Calculated properties

Crystal & Case & Theory & Remark & Mean energy of the lowest majority-spin Mo d level in the conduction band above the valence band edge [eV] & Bottom of the lowest majority-spin Mo d level in the conduction band, above the valence band edge [eV] & Lowest majority-spin Mo d CB resonance, upper edge above E_v [eV] & Degree of filling of the lowest majority-spin molybdenum d impurity level in the conduction band [%] & Localization on Mo of the lowest majority-spin Mo d level in the CB [%] \\
\hline
MgZnO2 (Pmc21) with Mo on 6.25% of the Mg sites (1.3×10²¹ cm⁻³) & ordered alloy, periodic array of neutral dopants, at the undoped r2SCAN lattice, site symmetry 1, no spin-orbit coupling & r2SCAN & not checked against measurements; another form is close in energy, and other methods may prefer it & 2.82 & 2.78 & 2.96 & 100 & 67 \\